| Formula | Symmetry | Method | Result | experiment |
|---|---|---|---|---|
| Er$_{3}$Al$_{5}$O$_{12}$ garnet | - | DFT (r2SCAN) | maximum phonon wavenumber 880 cm^-1; arithmetic mean of the phonon frequencies 432 cm^-1; Debye characteristic temperature from the first moment of the phonon spectrum 828 K; largest phonon band gap 39 cm^-1; phonon zero-point energy E$_{ZP}$ 80.3 meV per atom; specific heat c$_{v}$ at 298 K 0.418 J/g·K | Debye temperature = 630 K |
| MnOF | C2/m | r2SCAN+U | maximum phonon wavenumber 811 cm^-1; highest zone-center longitudinal optical phonon frequency 797 cm^-1; arithmetic mean of the phonon frequencies 344 cm^-1; Debye characteristic temperature from the first moment of the phonon spectrum 659 K; largest phonon band gap 10 cm^-1; phonon zero-point energy E$_{ZP}$ 63.9 meV per atom | - |
| delafossite AgRhO2 | R-3m | DFT (r2SCAN) | maximum phonon wavenumber 642 cm^-1; highest zone-center longitudinal optical phonon frequency 642 cm^-1; arithmetic mean of the phonon frequencies 347 cm^-1; Debye characteristic temperature from the first moment of the phonon spectrum 665 K; largest phonon band gap 72 cm^-1; phonon zero-point energy E$_{ZP}$ 64.5 meV per atom | - |
| TiAt$_{2}$ | P$\bar{3}$m1 | r2SCAN+rVV10 | maximum phonon wavenumber 206 cm^-1; highest zone-center longitudinal optical phonon frequency 206 cm^-1; arithmetic mean of the phonon frequencies 97 cm^-1; Debye characteristic temperature from the first moment of the phonon spectrum 186 K; largest phonon band gap 73 cm^-1; phonon zero-point energy E$_{ZP}$ 18.0 meV per atom | - |